- shandite-type Ni3Sn2S2 (R-3m), (0001) surface, no spin: DFT (r2SCAN) work function 4.7 eV
- Eu2Zn2P3 (C2/m, No. 12), (1 0 0)-oriented surface: r2SCAN+rVV10 work function 4.1 eV
- HfNbC2 (P4/mmm), (110) surface: DFT (r2SCAN) work function 3.5 eV
- Nb3N2 (R-3c), (10-11) surface: DFT (r2SCAN) work function 3.3 eV
- PbCeN (P4/nmm, No. 129), (1 0 2)-oriented surface: DFT (r2SCAN) work function 3.3 eV
- Sb3TeS2 (P-3m1, No. 164), (0001)-oriented surface: r2SCAN+D4 work function 4.3 eV
- A15 Ta3Au (Pm-3n, No. 223), (3 2 1)-oriented surface: r2SCAN+rVV10 work function 4.1 eV
- CoNi8 (P-3m1, No. 164), (01-13)-oriented surface: DFT (r2SCAN) work function 4.9 eV
- NbW4 (C2/m, No. 12), (5 1 0)-oriented surface: DFT (r2SCAN) work function 4.7 eV
- Zr4BeN2 (Cmcm, No. 63), (0 2 3)-oriented surface: DFT (r2SCAN) work function 3.4 eV
- ScTe (Fm-3m, No. 225), (1 0 0)-oriented surface: DFT (r2SCAN) work function 3.5 eV
- Ta3B4 (Immm, No. 71), (1 2 1)-oriented surface: DFT (r2SCAN) work function 4.4 eV